Computed values

Task: estimate the HSE06 result for N occupying the oxygen site in a-InGaZnO4 (local environment of the original O: three Zn–O bonds (1.92, 1.95, 2.22 Å), one In–O bond (2.09 Å)) (remark: a learned potential made the glass; not checked against measurements, and a related check on crystals missed; the RPA puts such levels lower in energy; one site in one model).
Answer: (-/+) charge transition level below the CBM 0.76 eV